Relaxed structures from a DFT study of the reaction O-H* + W(NtBu)2(NMe2)2 → O-W(NtBu)(NHtBu)(NMe2)2* (addition across a double bond) on α-cristobalite SiO2(101) with 4.9 single silanols per nm²

They can include metastable forms, forms that only their symmetry keeps from distorting, and reference structures, such as a clean host or a free molecule. Many lattices were held, and may come from another functional. Learned potentials proposed many of the starting structures, and made any amorphous part.

A slab (12 C, 46 H, 4 N, 64 O, 32 Si and 1 W atoms), relaxed in r2SCAN+rVV10 with the first 40 atoms held:
159
Lattice="12.8567 0 0 -2.0524 12.6918 0 0 0 30" pbc="T T F"
H 7.08 2.814 6
H 3.353 5.987 6
H -0.375 9.16 6
H 8.755 12.333 6
H 1.73 0.184 6.474
H 10.859 3.357 6.474
H 7.132 6.53 6.474
H 3.405 9.703 6.474
O 5.86 1.102 7.332
O 2.133 4.275 7.332
O 11.262 7.448 7.332
O 7.535 10.621 7.332
Si 6.589 2.542 7.355
Si 2.862 5.715 7.355
Si -0.866 8.888 7.355
Si 8.264 12.061 7.355
Si 2.254 0.294 7.843
O 9.266 0.518 7.774
Si 11.383 3.467 7.843
O 5.539 3.691 7.774
Si 7.656 6.64 7.843
O 1.812 6.864 7.774
Si 3.929 9.813 7.843
O 10.942 10.037 7.774
O 0 2.816 7.898
O 9.129 5.989 7.898
O 5.402 9.162 7.898
O 1.675 12.335 7.898
Si 5.232 0.017 8.345
O 2.383 1.84 8.29
Si 1.505 3.19 8.345
O 11.512 5.013 8.29
Si 10.634 6.363 8.345
O 7.785 8.186 8.29
Si 6.907 9.536 8.345
O 4.058 11.358 8.29
O 7.806 2.577 8.414
O 4.078 5.75 8.414
O 0.351 8.923 8.414
O 9.48 12.096 8.414
Si 9.106 1.718 8.857
O 10.408 2.676 8.867
Si 5.377 4.893 8.856
O 6.682 5.846 8.869
Si 1.649 8.066 8.852
O 2.955 9.018 8.868
Si 10.782 11.239 8.852
O -0.773 12.196 8.867
O 5.268 0.663 9.821
O 1.538 3.844 9.817
O 10.623 6.984 9.838
O 6.931 10.166 9.828
O 8.93 1.134 10.356
O 5.17 4.334 10.36
O 1.424 7.504 10.35
O 10.602 10.666 10.352
O 0.041 2.182 11.186
Si 0.845 3.59 11.244
O 1.786 11.652 11.214
Si 4.604 0.39 11.259
O 9.175 5.371 11.334
Si 9.978 6.779 11.304
O 5.475 8.513 11.273
Si 6.268 9.929 11.276
O 3.561 1.58 11.593
O -0.164 4.799 11.585
O 5.243 11.139 11.59
O 8.989 8.007 11.65
Si 9.386 1.354 11.897
Si 5.635 4.519 11.902
Si 1.928 7.681 11.879
Si 11.086 10.9 11.88
O 7.102 3.891 12.132
O 3.399 7.052 12.058
O -0.301 10.284 12.135
O 10.867 0.765 12.178
O -1.645 12.473 12.23
Si 12.422 1.151 12.349
O 9.487 2.921 12.264
O 5.752 6.074 12.327
O 2.063 9.241 12.293
O 5.755 0.415 12.394
O 1.999 3.573 12.38
Si 8.639 4.288 12.42
O 11.163 6.786 12.407
Si 4.928 7.461 12.384
O 7.427 9.96 12.399
Si 1.251 10.635 12.365
Si 3.318 2.706 12.731
O 8.339 0.56 12.847
O 4.582 3.709 12.835
Si -0.385 5.905 12.753
O 0.893 6.896 12.843
Si 8.773 9.144 12.795
O 10.032 10.157 12.847
Si 5.026 12.235 12.767
O -0.147 1.859 13.794
O 1.496 11.352 13.816
O 8.77 4.872 13.93
O 5.166 8.08 13.869
H 4.945 9.009 14.026
H 0.779 1.836 14.084
O 2.958 1.967 14.143
H 2.416 11.311 14.12
O 4.725 11.392 14.112
H 3.276 1.06 14.249
H -0.42 4.233 14.234
H 9.654 5.127 14.225
O -0.702 5.154 14.161
O 8.622 8.513 14.277
H 7.808 8.025 14.445
H 8.175 11.985 14.358
H 6.652 2.978 14.572
H 6.038 1.35 14.911
H 10.511 1.746 14.936
H 4.767 11.699 15.077
C 6.204 2.339 15.343
H 7.17 10.988 15.429
C 7.916 11.783 15.405
H 5.224 2.761 15.606
H 3.404 9.772 15.608
H 8.823 11.425 15.913
N 9.456 0.292 16.039
C 10.385 1.409 15.971
H 11.375 1.128 16.355
H 2.042 11.726 16.445
N 7.062 2.26 16.512
H 7.65 4.278 16.453
H 4.843 9.238 16.5
H 10.02 2.258 16.56
C 3.824 9.619 16.606
N 4.692 11.896 16.791
W 7.863 0.588 17.111
H 3.223 8.854 17.104
C 7.209 3.556 17.153
C 3.813 10.917 17.421
H 6.23 3.947 17.466
C 2.395 11.499 17.455
H 1.697 10.787 17.905
H 7.85 3.479 18.032
H 2.382 12.423 18.039
N 8.257 0.816 18.811
H 5.294 10.212 18.837
C 4.279 10.62 18.846
H 10.864 1.313 19.162
H 3.614 9.894 19.322
H 4.286 11.536 19.44
H 9.935 2.789 19.482
C 10.193 1.802 19.874
H 7.906 11.75 19.884
C 8.929 0.957 20.074
C 7.261 12.263 20.603
H 7.693 2.634 20.684
H 10.725 1.935 20.821
H 6.372 11.652 20.766
C 7.984 1.651 21.061
H 7.079 1.056 21.202
H 7.799 12.356 21.551
H 8.473 1.78 22.031

A slab (12 C, 46 H, 4 N, 64 O, 32 Si and 1 W atoms), relaxed in r2SCAN+rVV10 with the first 40 atoms held:
159
Lattice="12.8567 0 0 -2.0524 12.6918 0 0 0 30" pbc="T T F"
H 7.08 2.814 6
H 3.353 5.987 6
H -0.375 9.16 6
H 8.755 12.333 6
H 1.73 0.184 6.474
H 10.859 3.357 6.474
H 7.132 6.53 6.474
H 3.405 9.703 6.474
O 5.86 1.102 7.332
O 2.133 4.275 7.332
O 11.262 7.448 7.332
O 7.535 10.621 7.332
Si 6.589 2.542 7.355
Si 2.862 5.715 7.355
Si -0.866 8.888 7.355
Si 8.264 12.061 7.355
Si 2.254 0.294 7.843
O 9.266 0.518 7.774
Si 11.383 3.467 7.843
O 5.539 3.691 7.774
Si 7.656 6.64 7.843
O 1.812 6.864 7.774
Si 3.929 9.813 7.843
O 10.942 10.037 7.774
O 0 2.816 7.898
O 9.129 5.989 7.898
O 5.402 9.162 7.898
O 1.675 12.335 7.898
Si 5.232 0.017 8.345
O 2.383 1.84 8.29
Si 1.505 3.19 8.345
O 11.512 5.013 8.29
Si 10.634 6.363 8.345
O 7.785 8.186 8.29
Si 6.907 9.536 8.345
O 4.058 11.358 8.29
O 7.806 2.577 8.414
O 4.078 5.75 8.414
O 0.351 8.923 8.414
O 9.48 12.096 8.414
Si 1.648 8.066 8.849
Si 9.103 1.714 8.861
O 10.406 2.673 8.865
Si 5.378 4.895 8.856
O 6.684 5.845 8.866
O 2.954 9.015 8.866
Si 10.785 11.24 8.852
O -0.776 12.202 8.863
O 5.257 0.697 9.797
O 1.532 3.833 9.824
O 10.619 6.982 9.838
O 6.942 10.178 9.819
O 1.404 7.493 10.338
O 8.912 1.125 10.356
O 5.171 4.368 10.373
O 10.647 10.662 10.357
Si 4.599 0.433 11.237
O -0.018 2.214 11.201
Si 0.823 3.601 11.246
O 5.474 8.53 11.241
O 1.776 11.695 11.2
O 9.183 5.366 11.349
Si 9.972 6.783 11.303
Si 6.254 9.957 11.258
O 5.23 11.162 11.55
O 3.547 1.626 11.553
O -0.164 4.833 11.573
O 8.979 8.011 11.638
Si 9.327 1.32 11.911
Si 5.614 4.568 11.919
Si 1.917 7.701 11.858
Si -1.753 10.925 11.891
O 3.387 7.066 12.026
O 10.823 0.756 12.192
O 7.077 3.939 12.17
O 2.06 9.263 12.239
O -0.28 10.357 12.223
O -1.672 12.506 12.217
O 5.763 0.487 12.342
Si 12.371 1.166 12.35
O 9.428 2.895 12.274
O 1.961 3.565 12.4
Si 8.628 4.289 12.432
O 5.729 6.12 12.362
O 11.158 6.811 12.404
Si 4.903 7.512 12.371
O 7.42 9.973 12.383
Si 1.294 10.68 12.379
Si 3.306 2.722 12.717
Si -0.386 5.934 12.744
O 4.548 3.753 12.837
O 0.888 6.927 12.842
Si 8.767 9.16 12.77
O 10.031 10.168 12.832
Si 4.95 12.195 12.792
O 8.307 0.51 12.868
O -0.212 1.859 13.811
O 5.087 8.199 13.835
O 1.671 11.367 13.811
O 8.794 4.866 13.945
H 4.876 9.145 13.93
H 2.65 11.38 13.979
H 0.715 1.838 14.094
O 2.998 1.95 14.128
O 4.527 11.419 14.104
H 3.316 1.037 14.19
H -0.425 4.256 14.222
H 9.684 5.133 14.212
O -0.704 5.178 14.153
O 8.62 8.535 14.259
H 7.809 8.041 14.424
H 7.912 11.721 14.418
H 6.366 1.288 14.697
H 6.893 2.982 14.665
H 10.357 1.375 14.861
C 6.344 2.232 15.245
H 5.299 2.551 15.33
H 6.844 10.782 15.47
C 7.638 11.528 15.461
H 3.097 9.556 15.591
H 4.35 11.552 15.667
C 10.203 1.162 15.924
H 8.516 11.129 15.985
N 9.238 0.08 16.077
H 11.174 0.883 16.354
H 9.854 2.075 16.412
H 1.733 11.519 16.381
N 6.941 2.082 16.57
H 4.451 8.95 16.562
C 3.45 9.387 16.611
N 4.392 11.62 16.744
H 7.393 4.112 16.833
W 7.619 0.354 17.083
H 2.779 8.665 17.085
C 6.853 3.306 17.347
C 3.461 10.692 17.41
C 2.065 11.324 17.403
H 5.806 3.62 17.451
H 1.343 10.646 17.87
H 2.071 12.266 17.96
H 7.282 3.16 18.337
N 7.897 0.499 18.8
C 3.913 10.432 18.841
H 4.915 9.993 18.854
H 10.535 0.992 18.984
H 9.621 2.469 19.346
H 3.222 9.739 19.327
H 3.938 11.362 19.415
C 9.905 1.486 19.729
H 7.621 11.434 19.735
C 8.661 0.639 20.017
C 7.02 11.936 20.497
H 10.491 1.628 20.642
H 7.475 2.317 20.722
H 6.139 11.325 20.702
C 7.777 1.324 21.063
H 6.875 0.734 21.242
H 7.611 12.016 21.414
H 8.319 1.431 22.006

A slab (12 C, 46 H, 4 N, 64 O, 32 Si and 1 W atoms), relaxed in r2SCAN+rVV10 with the first 40 atoms held:
159
Lattice="12.8567 0 0 -2.0524 12.6918 0 0 0 30" pbc="T T F"
H 7.08 2.814 6
H 3.353 5.987 6
H -0.375 9.16 6
H 8.755 12.333 6
H 1.73 0.184 6.474
H 10.859 3.357 6.474
H 7.132 6.53 6.474
H 3.405 9.703 6.474
O 5.86 1.102 7.332
O 2.133 4.275 7.332
O 11.262 7.448 7.332
O 7.535 10.621 7.332
Si 6.589 2.542 7.355
Si 2.862 5.715 7.355
Si -0.866 8.888 7.355
Si 8.264 12.061 7.355
Si 2.254 0.294 7.843
O 9.266 0.518 7.774
Si 11.383 3.467 7.843
O 5.539 3.691 7.774
Si 7.656 6.64 7.843
O 1.812 6.864 7.774
Si 3.929 9.813 7.843
O 10.942 10.037 7.774
O 0 2.816 7.898
O 9.129 5.989 7.898
O 5.402 9.162 7.898
O 1.675 12.335 7.898
Si 5.232 0.017 8.345
O 2.383 1.84 8.29
Si 1.505 3.19 8.345
O 11.512 5.013 8.29
Si 10.634 6.363 8.345
O 7.785 8.186 8.29
Si 6.907 9.536 8.345
O 4.058 11.358 8.29
O 7.806 2.577 8.414
O 4.078 5.75 8.414
O 0.351 8.923 8.414
O 9.48 12.096 8.414
Si 1.648 8.066 8.85
Si 9.103 1.714 8.861
O 10.406 2.674 8.866
Si 5.378 4.895 8.857
O 6.684 5.845 8.867
O 2.955 9.015 8.867
Si 10.785 11.24 8.853
O -0.776 12.202 8.864
O 5.258 0.696 9.798
O 1.533 3.834 9.823
O 10.619 6.98 9.84
O 6.941 10.178 9.819
O 1.408 7.495 10.341
O 8.913 1.126 10.357
O 5.17 4.369 10.374
O 10.648 10.663 10.359
Si 4.601 0.434 11.239
O -0.015 2.216 11.199
Si 0.825 3.603 11.247
O 5.476 8.532 11.247
O 1.776 11.697 11.205
Si 9.974 6.785 11.306
Si 6.254 9.96 11.26
O 9.181 5.37 11.356
O 3.549 1.627 11.553
O -0.161 4.835 11.574
O 8.982 8.014 11.641
O 5.231 11.165 11.553
Si 9.329 1.324 11.912
Si 5.613 4.567 11.92
Si 1.919 7.704 11.862
Si -1.752 10.925 11.893
O 3.389 7.07 12.034
O 10.826 0.761 12.196
O 7.076 3.937 12.171
O 2.061 9.266 12.243
O -0.279 10.358 12.228
O -1.671 12.507 12.218
O 5.764 0.489 12.344
Si 12.375 1.169 12.35
O 9.43 2.898 12.273
O 1.963 3.566 12.4
Si 8.627 4.289 12.434
O 5.73 6.12 12.365
O 11.16 6.81 12.408
Si 4.906 7.513 12.376
O 7.422 9.978 12.383
Si 1.295 10.682 12.384
Si 3.307 2.722 12.718
Si -0.383 5.935 12.746
O 4.549 3.753 12.84
O 0.89 6.93 12.845
Si 8.767 9.163 12.772
O 10.033 10.169 12.836
Si 4.952 12.199 12.795
O 8.309 0.515 12.869
O -0.201 1.863 13.809
O 5.096 8.197 13.841
O 1.671 11.369 13.817
H 4.884 9.143 13.935
O 8.79 4.862 13.95
H 2.649 11.38 13.986
H 0.729 1.846 14.085
O 2.997 1.948 14.127
O 4.533 11.425 14.109
H 3.309 1.033 14.185
H -0.423 4.251 14.213
H 9.677 5.141 14.212
O -0.695 5.175 14.155
O 8.612 8.537 14.261
H 7.789 8.062 14.423
H 7.964 11.774 14.373
H 6.859 2.925 14.604
H 6.298 1.246 14.74
H 10.349 1.47 14.817
C 6.328 2.214 15.246
H 5.295 2.56 15.373
H 6.923 10.822 15.442
C 7.707 11.579 15.42
H 3.168 9.575 15.626
H 4.41 11.576 15.675
C 10.243 1.223 15.877
H 8.599 11.192 15.931
N 9.3 0.124 16.042
H 11.234 0.946 16.258
H 9.902 2.118 16.406
H 1.817 11.538 16.423
N 6.99 2.104 16.543
H 4.538 8.975 16.576
C 3.538 9.41 16.641
H 7.47 4.137 16.718
N 4.477 11.647 16.752
W 7.696 0.391 17.069
H 2.876 8.69 17.128
C 6.951 3.352 17.285
H 5.912 3.678 17.432
C 3.559 10.718 17.434
C 2.162 11.349 17.442
H 1.447 10.674 17.922
H 2.175 12.294 17.994
H 7.429 3.233 18.256
N 8.013 0.548 18.779
H 10.642 1.113 18.908
H 5.032 10.021 18.857
C 4.033 10.465 18.859
H 9.7 2.552 19.344
H 3.347 9.777 19.36
H 4.071 11.397 19.428
H 7.807 11.507 19.607
C 10.02 1.564 19.686
C 8.808 0.674 19.978
C 7.218 11.969 20.404
H 10.626 1.691 20.587
H 6.361 11.329 20.619
H 7.59 2.292 20.763
C 7.935 1.301 21.069
H 7.059 0.677 21.262
H 7.838 12.038 21.302
H 8.504 1.403 21.998

A slab (12 C, 46 H, 4 N, 64 O, 32 Si and 1 W atoms), relaxed in r2SCAN+rVV10 with the first 40 atoms held:
159
Lattice="12.8567 0 0 -2.0524 12.6918 0 0 0 30" pbc="T T F"
H 7.08 2.814 6
H 3.353 5.987 6
H -0.375 9.16 6
H 8.755 12.333 6
H 1.73 0.184 6.474
H 10.859 3.357 6.474
H 7.132 6.53 6.474
H 3.405 9.703 6.474
O 5.86 1.102 7.332
O 2.133 4.275 7.332
O 11.262 7.448 7.332
O 7.535 10.621 7.332
Si 6.589 2.542 7.355
Si 2.862 5.715 7.355
Si -0.866 8.888 7.355
Si 8.264 12.061 7.355
Si 2.254 0.294 7.843
O 9.266 0.518 7.774
Si 11.383 3.467 7.843
O 5.539 3.691 7.774
Si 7.656 6.64 7.843
O 1.812 6.864 7.774
Si 3.929 9.813 7.843
O 10.942 10.037 7.774
O 0 2.816 7.898
O 9.129 5.989 7.898
O 5.402 9.162 7.898
O 1.675 12.335 7.898
Si 5.232 0.017 8.345
O 2.383 1.84 8.29
Si 1.505 3.19 8.345
O 11.512 5.013 8.29
Si 10.634 6.363 8.345
O 7.785 8.186 8.29
Si 6.907 9.536 8.345
O 4.058 11.358 8.29
O 7.806 2.577 8.414
O 4.078 5.75 8.414
O 0.351 8.923 8.414
O 9.48 12.096 8.414
Si 9.106 1.719 8.851
O 10.408 2.676 8.865
Si 5.376 4.89 8.853
O 6.679 5.845 8.867
Si 1.655 8.068 8.853
O 2.955 9.024 8.866
Si 10.78 11.24 8.852
O -0.772 12.194 8.866
O 5.282 0.672 9.816
O 1.532 3.837 9.821
O 10.653 6.98 9.837
O 6.874 10.163 9.833
O 8.923 1.133 10.342
O 5.155 4.297 10.34
O 1.484 7.515 10.363
O 10.586 10.68 10.356
Si 4.607 0.403 11.248
O 0.044 2.176 11.211
O 1.782 11.667 11.186
Si 0.842 3.586 11.25
O 9.141 5.379 11.286
Si 9.974 6.767 11.285
Si 6.251 9.949 11.307
O 5.452 8.537 11.353
O 3.55 1.589 11.562
O -0.164 4.799 11.585
O 9.002 8.014 11.595
O 5.254 11.159 11.685
Si 9.381 1.38 11.876
Si 5.635 4.489 11.875
Si 1.939 7.716 11.904
Si 11.073 10.901 11.885
O 7.099 3.85 12.094
O -0.307 10.29 12.109
O 10.848 0.755 12.151
O 9.519 2.952 12.214
O 5.76 6.052 12.247
O 3.399 7.098 12.196
O 2.058 9.284 12.31
Si 1.234 10.675 12.346
O -1.666 12.469 12.264
O 5.724 0.418 12.408
Si 12.393 1.146 12.363
O 1.997 3.577 12.385
Si 8.626 4.29 12.379
O 11.13 6.743 12.418
Si 4.962 7.439 12.444
O 7.463 9.963 12.372
Si 3.315 2.7 12.717
O 8.318 0.642 12.833
O 4.58 3.703 12.828
Si -0.385 5.905 12.752
O 0.859 6.937 12.821
Si 8.784 9.117 12.766
Si 5.018 12.288 12.842
O 10.049 10.122 12.857
O -0.234 1.855 13.82
O 1.404 11.431 13.792
O 8.723 4.888 13.882
O 5.35 7.917 13.95
H 0.683 1.842 14.136
O 2.976 1.935 14.123
H 2.309 11.564 14.114
H 3.201 0.994 14.153
H -0.475 4.214 14.208
O -0.619 5.169 14.181
H 9.572 5.235 14.18
O 8.606 8.428 14.22
O 4.785 11.652 14.276
H 7.747 8.014 14.377
H 4.914 8.64 14.428
H 6.957 10.872 14.437
H 5.502 2.086 14.736
H 7.149 1.426 14.84
H 1.608 8.523 14.756
H 3.436 9.953 14.816
H 7.954 12.298 14.769
H 2.987 7.422 14.997
C 7.493 11.405 15.212
C 6.27 1.707 15.417
C 2.202 7.991 15.502
H 8.294 10.756 15.587
N 3.685 9.911 15.801
H 1.538 7.277 15.997
H 6.562 2.534 16.081
N 5.773 0.592 16.219
N 6.607 11.773 16.309
H 1.037 10.237 16.354
W 4.66 11.567 16.355
C 2.782 8.974 16.516
H 3.919 1.502 16.588
H 10.114 0.368 17.085
C 4.751 1.049 17.144
H 4.338 7.58 17.06
C 1.619 9.748 17.141
C 7.416 12.239 17.425
C 3.587 8.202 17.556
H 4.359 0.22 17.733
H 0.953 9.078 17.695
H 5.146 1.819 17.824
H 1.987 10.514 17.821
H 8.071 11.44 17.8
H 2.933 7.553 18.146
N 4.498 11.396 18.098
H 4.105 8.883 18.229
H 6.795 12.608 18.236
C 4.494 11.39 19.541
H 7.654 0.584 19.669
H 5.895 0.765 19.729
H 5.537 9.483 19.695
H 6.609 10.89 19.702
H 2.982 9.83 19.8
H 2.329 11.478 19.778
C 6.731 0.14 20.044
C 5.647 10.511 20.047
C 3.168 10.86 20.105
H 6.771 0.14 21.137
H 5.648 10.502 21.141
H 3.209 10.894 21.197

A slab (12 C, 46 H, 4 N, 64 O, 32 Si and 1 W atoms), relaxed in r2SCAN+rVV10 with the first 40 atoms held:
159
Lattice="12.8567 0 0 -2.0524 12.6918 0 0 0 30" pbc="T T F"
H 7.08 2.814 6
H 3.353 5.987 6
H -0.375 9.16 6
H 8.755 12.333 6
H 1.73 0.184 6.474
H 10.859 3.357 6.474
H 7.132 6.53 6.474
H 3.405 9.703 6.474
O 5.86 1.102 7.332
O 2.133 4.275 7.332
O 11.262 7.448 7.332
O 7.535 10.621 7.332
Si 6.589 2.542 7.355
Si 2.862 5.715 7.355
Si -0.866 8.888 7.355
Si 8.264 12.061 7.355
Si 2.254 0.294 7.843
O 9.266 0.518 7.774
Si 11.383 3.467 7.843
O 5.539 3.691 7.774
Si 7.656 6.64 7.843
O 1.812 6.864 7.774
Si 3.929 9.813 7.843
O 10.942 10.037 7.774
O 0 2.816 7.898
O 9.129 5.989 7.898
O 5.402 9.162 7.898
O 1.675 12.335 7.898
Si 5.232 0.017 8.345
O 2.383 1.84 8.29
Si 1.505 3.19 8.345
O 11.512 5.013 8.29
Si 10.634 6.363 8.345
O 7.785 8.186 8.29
Si 6.907 9.536 8.345
O 4.058 11.358 8.29
O 7.806 2.577 8.414
O 4.078 5.75 8.414
O 0.351 8.923 8.414
O 9.48 12.096 8.414
Si 9.106 1.719 8.851
O 10.408 2.676 8.865
Si 5.376 4.89 8.852
O 6.679 5.846 8.867
Si 1.655 8.068 8.853
O 2.955 9.024 8.866
Si 10.78 11.24 8.852
O -0.772 12.193 8.866
O 5.28 0.671 9.816
O 1.533 3.836 9.821
O 10.653 6.982 9.836
O 6.876 10.162 9.833
O 8.924 1.132 10.342
O 5.157 4.297 10.34
O 1.482 7.516 10.364
O 10.585 10.678 10.354
Si 4.607 0.404 11.249
O 0.045 2.177 11.212
O 1.782 11.668 11.189
Si 0.844 3.587 11.251
O 9.145 5.376 11.284
Si 9.975 6.767 11.283
Si 6.251 9.949 11.306
O 5.448 8.539 11.352
O 3.552 1.591 11.564
O -0.162 4.801 11.584
O 8.999 8.011 11.595
O 5.256 11.162 11.68
Si 9.383 1.377 11.875
Si 5.637 4.49 11.874
Si 1.938 7.716 11.905
Si 11.074 10.899 11.882
O 10.851 0.753 12.149
O 7.101 3.853 12.096
O -0.307 10.286 12.105
O 9.521 2.95 12.213
O 5.761 6.054 12.245
O 3.398 7.097 12.195
O 2.058 9.284 12.311
Si 1.233 10.674 12.346
O -1.663 12.467 12.26
O 5.726 0.418 12.407
Si 12.396 1.145 12.362
O 1.998 3.578 12.386
Si 8.63 4.289 12.378
O 11.132 6.747 12.416
Si 4.961 7.439 12.442
O 7.461 9.959 12.373
Si 3.316 2.702 12.718
O 8.321 0.641 12.835
O 4.582 3.705 12.828
Si -0.385 5.906 12.751
O 0.86 6.936 12.824
Si 8.785 9.115 12.765
Si 5.02 12.287 12.84
O 10.048 10.123 12.854
O -0.23 1.85 13.82
O 1.398 11.428 13.794
O 8.733 4.889 13.881
O 5.348 7.915 13.949
H 0.687 1.834 14.136
O 2.977 1.94 14.126
H 2.302 11.554 14.122
H 3.212 1.001 14.163
H -0.471 4.214 14.208
O -0.631 5.166 14.177
H 9.591 5.213 14.181
O 8.614 8.429 14.221
O 4.788 11.647 14.272
H 7.763 7.999 14.377
H 4.918 8.645 14.42
H 6.957 10.86 14.436
H 5.518 2.089 14.713
H 7.165 1.434 14.829
H 1.599 8.553 14.769
H 3.444 9.963 14.826
H 7.975 12.273 14.751
H 2.976 7.448 14.999
C 7.501 11.393 15.205
C 6.285 1.718 15.401
C 2.194 8.016 15.511
H 8.292 10.737 15.588
N 3.683 9.929 15.813
H 1.53 7.301 16.004
H 6.571 2.553 16.057
N 5.789 0.609 16.213
N 6.619 11.788 16.295
H 1.036 10.259 16.385
W 4.671 11.581 16.353
C 2.781 8.992 16.527
H 3.945 1.536 16.592
H 10.119 0.407 17.043
C 4.774 1.074 17.143
H 4.34 7.596 17.056
C 1.622 9.763 17.164
C 7.433 12.275 17.399
C 3.589 8.212 17.559
H 4.378 0.247 17.732
H 0.959 9.089 17.717
H 5.18 1.838 17.824
H 1.993 10.523 17.85
H 8.1 11.486 17.774
H 2.938 7.557 18.146
N 4.519 11.416 18.097
H 4.108 8.889 18.237
H 6.817 12.646 18.212
C 4.527 11.404 19.54
H 7.705 0.586 19.676
H 5.947 0.784 19.73
H 5.56 9.491 19.68
H 6.64 10.891 19.669
H 3.008 9.853 19.804
H 2.367 11.505 19.797
C 6.776 0.15 20.047
C 5.682 10.518 20.031
C 3.204 10.879 20.114
H 6.813 0.147 21.14
H 5.701 10.509 21.124
H 3.255 10.906 21.205

A slab (12 C, 46 H, 4 N, 64 O, 32 Si and 1 W atoms), relaxed in r2SCAN+rVV10 with the first 40 atoms held:
159
Lattice="12.8567 0 0 -2.0524 12.6918 0 0 0 30" pbc="T T F"
H 7.08 2.814 6
H 3.353 5.987 6
H -0.375 9.16 6
H 8.755 12.333 6
H 1.73 0.184 6.474
H 10.859 3.357 6.474
H 7.132 6.53 6.474
H 3.405 9.703 6.474
O 5.86 1.102 7.332
O 2.133 4.275 7.332
O 11.262 7.448 7.332
O 7.535 10.621 7.332
Si 6.589 2.542 7.355
Si 2.862 5.715 7.355
Si -0.866 8.888 7.355
Si 8.264 12.061 7.355
Si 2.254 0.295 7.843
O 9.267 0.518 7.774
Si 11.383 3.467 7.843
O 5.539 3.691 7.774
Si 7.656 6.64 7.843
O 1.812 6.864 7.774
Si 3.929 9.813 7.843
O 10.941 10.037 7.774
O 0 2.816 7.898
O 9.129 5.989 7.898
O 5.402 9.162 7.898
O 1.675 12.335 7.898
Si 5.232 0.017 8.345
O 2.383 1.84 8.29
Si 1.505 3.19 8.345
O 11.512 5.013 8.29
Si 10.634 6.363 8.345
O 7.785 8.186 8.29
Si 6.907 9.536 8.345
O 4.058 11.358 8.29
O 7.806 2.577 8.414
O 4.078 5.75 8.414
O 0.351 8.923 8.414
O 9.481 12.096 8.414
Si 9.106 1.721 8.853
O 10.408 2.678 8.864
Si 5.378 4.889 8.851
O 6.679 5.847 8.866
Si 1.652 8.069 8.862
O 2.957 9.019 8.864
Si 10.778 11.239 8.852
O -0.775 12.193 8.866
O 5.259 0.664 9.817
O 1.526 3.836 9.823
O 10.649 7.008 9.823
O 6.926 10.153 9.83
O 5.185 4.276 10.335
O 8.928 1.162 10.359
O 1.463 7.552 10.385
O 10.558 10.675 10.35
O 0.029 2.202 11.234
O 9.124 5.401 11.235
O 1.733 11.702 11.23
Si 4.577 0.424 11.253
Si 0.837 3.607 11.258
Si 9.949 6.797 11.255
O 5.412 8.603 11.34
Si 6.232 9.998 11.276
O 3.548 1.641 11.542
O 5.268 11.27 11.503
O -0.163 4.835 11.577
O 8.957 8.029 11.576
Si 9.376 1.412 11.896
Si 5.626 4.534 11.871
Si 1.899 7.765 11.937
Si 11.043 10.897 11.88
O -0.344 10.282 12.096
O 10.839 0.796 12.19
O 9.501 2.988 12.237
O 7.097 3.942 12.179
O 5.725 6.113 12.164
O 3.36 7.141 12.209
O -1.696 12.468 12.248
O 5.73 0.476 12.383
Si 12.394 1.159 12.382
O 1.985 3.602 12.4
Si 8.642 4.348 12.376
O 11.098 6.786 12.397
Si 4.92 7.491 12.42
O 2.001 9.319 12.375
O 7.406 10.019 12.395
Si 1.185 10.718 12.407
Si 3.315 2.732 12.715
Si -0.421 5.939 12.736
Si 8.717 9.139 12.736
Si 5.017 12.314 12.724
O 4.567 3.756 12.826
O 9.995 10.127 12.849
O 8.306 0.671 12.853
O 0.826 6.961 12.853
O -0.192 1.844 13.842
O 8.885 5.029 13.842
O 1.322 11.548 13.789
O 5.188 8.003 13.935
O 4.788 11.429 14.035
H 3.267 1.007 14.134
H 0.731 1.81 14.138
O 3.008 1.945 14.113
O -0.761 5.182 14.143
O 8.372 8.391 14.145
H 9.803 5.008 14.152
H 8.684 7.483 14.25
H 6.108 8.209 14.155
H -0.421 4.285 14.251
H 1.843 11.268 14.602
H 5.566 2.447 14.886
H 7.236 11.069 14.971
H 5.043 11.612 14.971
H 6.898 1.315 15.194
H 1.978 8.93 15.257
H 3.678 9.414 15.355
C 6.161 1.962 15.668
H 7.522 12.624 15.774
C 2.731 9.413 15.895
C 7.527 11.539 15.914
H 0.241 10.398 16.023
H 8.546 11.223 16.149
H 6.697 2.747 16.22
N 2.31 10.787 16.199
H 6.134 9.162 16.262
H 3.698 2.564 16.5
N 5.299 1.203 16.569
N 5.236 11.602 16.727
H 2.833 8.806 16.806
C 0.952 10.808 16.752
C 6.574 11.135 17.046
H 0.642 11.835 16.972
W 3.565 12.058 17.139
C 4.341 2.074 17.241
C 6.529 9.609 17.177
H 7.531 9.209 17.352
H 0.883 10.221 17.679
H 4.865 2.853 17.814
H 3.713 1.502 17.926
H 5.878 9.319 18.007
H 9.091 0.166 18.277
C 7.03 11.768 18.361
H 8.038 11.429 18.618
N 3.212 11.933 18.854
H 6.35 11.489 19.169
H 3.07 9.591 20.134
H 1.054 11.125 20.215
H 4.701 10.254 20.33
C 3.132 11.753 20.277
H 3.33 0.178 20.436
C 3.659 10.361 20.64
H 7.07 0.067 20.657
H 5.659 1.136 20.693
C 1.666 11.885 20.707
C 6.025 0.143 20.965
H 3.597 10.195 21.719
H 1.572 11.761 21.789
H 5.971 0.036 22.052
